P4̅m2 InAlP2 with C at 6.8×10²⁰ cm⁻³ on 3.12% of P sites, ordered alloy supercell, periodic charge-neutral doping, pristine r2SCAN lattice constants, SOC not included
functional: LAK on r²SCAN geometries
remark: not checked against measurements
shift of the valence band edge on doping (aligned at the host's cores): 0.063 eV
spectral weight kept by the valence band edge: 99 %
share of the valence band edge on C: 2.9 %
shift of the conduction band edge on doping (aligned at the host's cores): 0.053 eV
spectral weight kept by the conduction band edge: 99 %
share of the conduction band edge on C: 1.0 %

gaseous GeMe(SiH3), name: methyl(silyl)germanium
functional: G0W0@ωB97X-D3(BJ)//ωB97X-D3(BJ)
remark: not checked against measurements
binding energy of occupied level 7 (counted from the highest, with levels of like energy grouped): 22.5 eV

the reaction NiCp(NO)* → Ni(cyclo[CCHCHCHCH])(NO)* + H* on Ni-terminated δ-Ni2Si(100) (axes b < a < c) precovered with 22.9 Ni per nm², 1.05 nm² cell
functional: harmonic transition-state theory on rev-vdW-DF2
remark: this method missed its lab check on clean surfaces' barriers; the program warned about an electronic state; may be too fast, as any rise to the separated fragments isn't counted
log10 of the forward rate constant in s⁻¹ (200 °C): 5.9
log10 of the forward rate constant in s⁻¹ (300 °C): 7.1
log10 of the forward rate constant in s⁻¹ (400 °C): 8.1
log10 of the reaction probability per collision from the gas (300 °C): 0.0

bare ZrN(100), ordered monolayer of the phosphonic acid C18H39O3P (R-PO(OH)2 → RPO3H* + ½ H2, R = octadecyl), 3.82 molecules per nm², 2 per cell
functional: rev-vdW-DF2
remark: this kind of calculation missed its lab check; such changes were mostly too negative
change in work function on coating: 0.24 eV

TiSi [Pnma], Ag migration by the interstitial mechanism, axes b < c < a
functional: DFT (r2SCAN)
remark: not checked against measurements
migration barrier (along [010]): 1.66 eV
migration barrier (in all three dimensions): 2.06 eV
solution energy at the highest saddle (against bulk Ag): 6.98 eV
energy of the true interstitial above the lowest form, where it takes a host atom's site: 0.13 eV
migration barrier as a true interstitial, never resting on a host atom's site: 1.54 eV

Re (rhenium) [P6_3/mmc], vacancy-trapped nitrogen, N coordinated by 5 Re, vacancy formation energy included, N from NH3 releasing H2
functional: PBEsol on rescaled r²SCAN geometries
remark: not checked against measurements
solution energy (without zero-point energy): 3.68 eV
solution energy (with zero-point energy from r2SCAN): 3.28 eV

fluorinated rutile SnO2(110) (9.3 F/nm²), reaction Sn* + 4 F* + 3 CH4(g) → Sn vacancy + SnF(CH3)3(g) + 3 HF(g) at a top Sn atom (originally bonded to 5 O and 1 F), lateral cell area of 1.29 nm²
functional: r²SCAN+rVV10
remark: this method missed its lab check on which materials etch; sensitive to the slab's thickness
overall reaction energy per atom removed: 8.11 eV

reaction Ir(cyclo[CCH2CH2CHCHCH2CH2CH])(Cp)* → Ir(Cp)* + cyclo[CCH2CH2CHCHCH2CH2CH]* on Ir(100)
functional: r²SCAN+rVV10//rev-vdW-DF2
remark: the same calculation in rev-vdW-DF2 missed its lab check; an adsorbate's ring lies on the surface, and has nearly left its metal; the saddle is mainly another motion than the bond's breaking; further bonds break past the saddle
activation barrier from the adsorbed reactant: 1.11 eV

zinc blende GaN co-doped with 25% Sr and 25% Ti on the cation sites, σ = 0, single SQS configuration, Ga24Sr12Ti12N48
functional: HSE06 on r²SCAN+rVV10 geometries
remark: not checked against measurements
energy relative to the wurtzite phase: 136.3 meV per formula unit

m-hafnium(IV) oxide, Ta–Ca defect pair (TaHf–CaHf), charge -2, spin 1/2, about C1 symmetry, nucleus: Hf with 7 O at 2.04 to 2.24 Å, 3.58 Å from the atom with the most spin
functional: PBEsol on HSE06 geometries
net spin on the atom (in its Voronoi cell): 0.007 electrons

the reaction Ni(iPr-amd)* → Ni* + iPr-amd* on Al-terminated Ni2Al3(10-11), iPr-amd: N,N'-diisopropylacetamidinate
functional: harmonic transition-state theory on optB88-vdW//rev-vdW-DF2
remark: the same calculation in rev-vdW-DF2 missed its lab check on barriers
log10 of the forward rate constant in s⁻¹ (200 °C): 2.6
log10 of the forward rate constant in s⁻¹ (300 °C): 4.4
log10 of the forward rate constant in s⁻¹ (400 °C): 5.7
log10 of the backward rate constant in s⁻¹ (300 °C, per site at unit coverages): 2.7

loss of one Br atom from adsorbed MoO2Br2 to the Mo(321) surface, leaving MoO2Br* and Br*, at a boron precoverage of 16.2 atoms per nm², simulation cell of 1.11 nm² in the surface plane
functional: rev-vdW-DF2
remark: this method missed its lab check on clean surfaces' barriers; the search may have missed a lower arrangement of the layer
energy of the transition state relative to the gas-phase reactant: -3.16 eV

amorphous mixed oxide of indium, gallium and zinc in the atomic proportions 10:1:1, In atom (bonded to 6 O at 2.09 to 2.34 Å), pristine structure from quench run 5
functional: LAK on r²SCAN geometries
remark: such values missed their lab check, which had only other elements; a learned potential made the glass
quadrupole coupling C_Q of ¹¹⁵In: -158 MHz

bare (0001)-oriented Ru, band of the symmetric Ru-Al stretch of Al bonded to two C and three Ru (mixed with the motion of the slab's own bonds; one mode per cell) at the reacting site after the step AlMe3 → AlMe2* + Me*, lateral cell size 1.0 nm²
functional: rev-vdW-DF2
remark: such values missed their lab check in r2SCAN+rVV10; the product may have lower forms
harmonic wavenumber: 294 cm-1

amorphous indium antimony oxide (In:Sb = 5:1 in atomic ratio) with interstitial hydrogen
functional: DD-PBE0
remark: a learned potential made the glass; not checked against measurements
standard deviation over sites of the lowest single-hop barrier (charge +1, the proton moves to another O): 0.20 eV

amorphous mixed oxide of indium, gallium and zinc in the atomic proportions 2:3:1, O atom (bonded to 2 In, 1 Ga and 1 Zn; 3.17 Å from the defect) at an O vacancy with one H 4.2 Å away (charge -1; as H on metal; the missing O was bonded to 2 In and 2 Ga; the metals nearest to the vacant site are In at 1.6 Å, Zn at 1.8 Å, Ga at 1.9 Å, Ga at 3.1 Å and Ga at 3.6 Å)
functional: HSE06 on r²SCAN geometries
remark: such values missed their lab check; a learned potential made the glass; it may ionize in a larger cell; metals trap two of the electrons, and in HSE06 such forms are almost never as stable as charge +1
quadrupole coupling C_Q of ¹⁷O: -2.59 MHz